DFT results

formula, space group, system, theory, remark, result
the gas-phase dissociative electron attachment e⁻ + ZnMe(Me-amd) → Zn(Me-amd)⁻ (rearranged) + CH3, -, "Me-amd: N,N'-dimethylacetamidinato", r²SCAN-D4//ωB97X-D3(BJ), not checked against measurements, thermochemical threshold energy at 0 K 1.64 eV
Mo (molybdenum), No. 229, substitutional manganese, RPBE + defect scattering theory, it's magnetic in only some functionals, residual resistivity in the dilute limit 3.62 μΩ cm per at.%
the reaction Al(N(CH3)2)* + H* → Al* + HN(CH3)2* on Al-terminated RuAl(100), -, -, rev-vdW-DF2, this method puts whole depositions too far uphill, reaction energy (each species adsorbed separately) 0.54 eV
amorphous SiO2 with 4.1 OH/nm², -, "reaction O-H* + SiPh(OMe)3 → O-SiPh(OMe)2* + MeOH (SiPh(OMe)3 = trimethoxy(phenyl)silane), 1.45 nm² cell, gas at 10 Pa", transition-state theory on ωB97M-V//r²SCAN+rVV10, r2SCAN+rVV10 missed its lab check on sticking probabilities; one patch of a glass that a learned potential made; the slab has a lower form, "log10 of the net rate per site in s⁻¹, ignoring competing reactions (150 °C) -5.3; log10 of the net rate per site in s⁻¹, ignoring competing reactions (250 °C) -4.3; log10 of the net rate per site in s⁻¹, ignoring competing reactions (350 °C) -4.4; log10 of the net rate per site in s⁻¹, ignoring competing reactions (450 °C) -4.5"
gas-phase reaction Hf(CH3)2Cp2 + Si(OH)2(OSiH3)2 → Hf(OSi(OH)(OSiH3)2)(CH3)2Cp + CpH, -, second reactant: a molecular model of a geminal silanol; surface modeled: silica, ωB97X-D3(BJ), -, reaction entropy at 298 K and 1 bar 11.8 J/(mol K); zero-point contribution to the reaction enthalpy -7.6 kJ/mol
"HfO2 (polar orthorhombic, Pca2_1) co-doped with Al on 6.25% and Sc on 6.25% of cation sites, with charge-compensating vacancies on 3.12% of the O sublattice", -, "stress-free, one quasi-random Hf28Al2Sc2O62 cell, single domain, axis 1 the long one and 3 along the polarization as counted from fluorite", r²SCAN+rVV10, not checked against measurements, piezoelectric constant e31 0.36 C/m²; piezoelectric constant e32 -2.01 C/m²; piezoelectric constant e15 -0.13 C/m²; piezoelectric constant e24 1.50 C/m²
interstitial O2 molecule in a-InGaZnO of composition In:Ga:Zn = 2:3:1, -, "charge 0, as a triplet O2 molecule, with O bonded to no metal, and O bonded to no metal", r2SCAN, a learned potential made the glass, "O-O bond length 1.205 Å; highest harmonic wavenumber of the defect's atoms, with the host held 1614 cm-1; mean Bader charge of that O -0.02 e"
α-aluminum oxide, No. 167, "germanium substitutional on aluminum next to interstitial hydrogen, charge 0, C3 symmetry", PBEsol at r²SCAN's lattice, -, bond length H-Ge (at the defect) 1.507 Å
the gas-phase dissociative ionization e⁻ + Si(OH)2(OEt) → Si(OH)(OEt) + OH⁺ + 2 e⁻, -, -, ωB97M-V//ωB97X-D3(BJ), not checked against measurements, thermochemical threshold energy at 0 K 16.19 eV
Al(acac) adsorbed on Ir(111), -, acac: acetylacetonate, rev-vdW-DF2, this method missed its lab check, "formation energy (against Al(s), CH4(g), H2O(g) and H2(g)) 1.46 eV"
"SiCl4 adsorbed on CH3-terminated Si(111), with one CH3 on each top Si atom", -, "coverage 0.87 per nm², intact", RPBE-D3//r²SCAN+rVV10, not checked against measurements, adsorption energy (negative if bound) -0.30 eV
gaseous Se(CF3)2, -, name: bis(trifluoromethyl)selenium, PBE0-D3(BJ)//ωB97X-D3(BJ), -, vertical ionization energy 10.39 eV